Simulation summary

VPd3Cu2, (101) surface slab, about 13 Å thick ({301} on the underlying tetragonal axes), with Ag for the outermost Cu by PBEsol => near-Fermi-level density of states (DOS, window half-width ≈ 0.2 eV) 0.745 states/eV per atom
MgZnSe2 (#8), Cd_Zn center (site 1 of 4), 1 in 8 by r2SCAN+D3(BJ) => substitution energy E_sub 0.20 eV
Li2PdBr6 (#162), neutral Li_i center, 27-atom cell by HSE06+D3(BJ) => theoretical largest spacing between adjacent energy levels near the Fermi level 1.232 eV, theoretical HOMO-LUMO gap 0.000 eV, total magnetization of the cell 1 μB, largest local spin magnetic moment μ_spin 0.206 μB
Ba2MgAl3Ge4 (#21), Ga_Al center (5-fold site), 1 in 9 by LDA (remark: doubtful: it includes the strain energy of another functional's geometry) => substitution energy E_sub 0.01 eV
Ba2In2O5 (C2/m), (001) surface, 5.9 Å film by r2SCAN => E_vac − E_VBM 5.11 eV
SrCaRh2Ge2 (P4mm) by r2SCAN+rVV10 => formation energy per atom -0.78 eV atom⁻¹
HfTeH2(11-20) surface (#160), 10.6 Å film by r2SCAN => conduction band minimum below the vacuum level 3.75 eV
YAsO(100) surface (#44), 3.9 Å film by BLYP => conduction band minimum below the vacuum level 3.33 eV
ZrNbSb (#139) by r2SCAN => formation energy per atom -0.63 eV atom⁻¹
TiPdNi4 (F-43m), neutral Ti vacancy, 24-atom cell by r2SCAN => near-Fermi-level density of states (DOS, window half-width ≈ 0.4 eV) 1.245 states/eV per atom
NaMoTl2F6 (#225), Zn_Tl center, 1 in 8 by PBEsol+DMFT => largest screened d-shell local moment in the paramagnetic phase 2.835 μB, largest instantaneous d-electron local moment 2.943 μB
ScGaN2(10-10) surface (#166), 3.6 Å film by PBEsol => conduction band minimum below the vacuum level 3.49 eV